DFT results

DFT-HSE06 predicts that BaIn<sub>2</sub>P<sub>2</sub> in P2<sub>1</sub>/m has a computed band gap of 0.9 eV.
DFT-r2SCAN gives a CaGdO<sub>2</sub>(10-14) slab in R-3m a surface energy of 0.8 J/m2.
DFT-r2SCAN gives Tc<sub>4</sub>Al<sub>3</sub> in I4/mmm an energy of formation of -0.4 eV/atom.
DFT-r2SCAN predicts that ScRe2O6 in P21/c has a net moment of 0.0 μB/atom.
DFT-r2SCAN predicts that K<sub>2</sub>BaO<sub>2</sub> in P-3m1 has a volume of 21 Å³/atom.
r2SCAN+rVV10 predicts that Cs<sub>3</sub>TeF in Pm-3m has a bulk modulus of 20 GPa.
DFT-r2SCAN predicts that a Sc<sub>2</sub>Au(210) slab in Pnma has a surface energy of 1.5 J/m2.
the study of adsorption in HSE06 (starting from r2SCAN's structures) gives an alpha-titanium(0001) slab in P6<sub>3</sub>/mmc an adsorption energy of OH by HSE06 of -2.74 eV.